[transition-state theory on r2SCAN+rVV10 with PBEsol's prefactor] a single Cu adatom on Rh(111) under 1.5% of biaxial tension (remark: not checked against measurements; the slab's magnetism may be an artefact): site-to-site jump frequency per path along the easiest direction at 25 °C = 1.6e+10 s⁻¹, site-to-site jump frequency per path along the easiest direction at 100 °C = 4.2e+10 s⁻¹
[transition-state theory on RPBE with r2SCAN+rVV10's prefactor] single Cu adatom on Mo(110) with 0.25 ML Ni substituted into the top layer (remark: not checked against measurements; the added element's arrangement is assumed): site-to-site jump frequency per path along the easiest direction at 25 °C = 800000 s⁻¹, site-to-site jump frequency per path along the easiest direction at 100 °C = 1.7e+07 s⁻¹, site-to-site jump frequency per path along the easiest direction at 250 °C = 5.2e+08 s⁻¹, site-to-site jump frequency per path along the easiest direction at 400 °C = 3.5e+09 s⁻¹
[transition-state theory on r2SCAN+rVV10] a single Cu adatom on two layers of pseudomorphic Pt on Ir(111) (remark: not checked against measurements; the added element's arrangement is assumed; only a scale, as the barrier is under 3 kT): site-to-site jump frequency per path along the easiest direction at 400 °C = 1.4e+11 s⁻¹
[transition-state theory on RPBE with r2SCAN+rVV10's prefactor] F monomer on W(110) (remark: the same calculation in r2SCAN+rVV10 missed its lab check on barriers): site-to-site jump frequency per path along the easiest direction at 25 °C = 4.7e+09 s⁻¹, site-to-site jump frequency per path along the easiest direction at 100 °C = 1.7e+10 s⁻¹, site-to-site jump frequency per path along the easiest direction at 250 °C = 7.3e+10 s⁻¹
[transition-state theory on PBEsol with r2SCAN+rVV10's prefactor] one Cu ad-atom on Cu(100) covered by 1.0 ML of pseudomorphic Pd (remark: not checked against measurements; the adatom is partly embedded, or the surface buckles under it; the added element's arrangement is assumed): site-to-site jump frequency per path along the easiest direction at 25 °C = 57 s⁻¹, site-to-site jump frequency per path along the easiest direction at 100 °C = 8500 s⁻¹, site-to-site jump frequency per path along the easiest direction at 250 °C = 2.6e+06 s⁻¹, site-to-site jump frequency per path along the easiest direction at 400 °C = 6e+07 s⁻¹
[transition-state theory on rev-vdW-DF2] individual silver atom on a bare (0001)-oriented alpha-Al₂O₃ substrate (remark: the same calculation in r2SCAN+rVV10 missed its lab check on barriers; the prefactor is assumed, and may be tenfold off): site-to-site jump frequency per path along the easiest direction at 25 °C = 1.3e+11 s⁻¹, site-to-site jump frequency per path along the easiest direction at 100 °C = 3.5e+11 s⁻¹
[transition-state theory on r2SCAN+rVV10 with RPBE's prefactor] lone Co adatom on Co(0001) strained biaxially by +1.5% (remark: not checked against measurements; only a scale, as the barrier is under 3 kT): site-to-site jump frequency per path along the easiest direction at 25 °C = 1.9e+11 s⁻¹, site-to-site jump frequency per path along the easiest direction at 100 °C = 3.2e+11 s⁻¹, site-to-site jump frequency per path along the easiest direction at 250 °C = 5.8e+11 s⁻¹, site-to-site jump frequency per path along the easiest direction at 400 °C = 8.1e+11 s⁻¹
[transition-state theory on HSE06//r2SCAN+rVV10 with r2SCAN+rVV10's prefactor] single Cu adatom on bare wurtzite ZnO(10-10) (remark: the same calculation in r2SCAN+rVV10 missed its lab check on barriers): site-to-site jump frequency per path along the easiest direction at 25 °C = 300000 s⁻¹, site-to-site jump frequency per path along the easiest direction at 100 °C = 8e+06 s⁻¹, site-to-site jump frequency per path along the easiest direction at 250 °C = 3.3e+08 s⁻¹, site-to-site jump frequency per path along the easiest direction at 400 °C = 2.6e+09 s⁻¹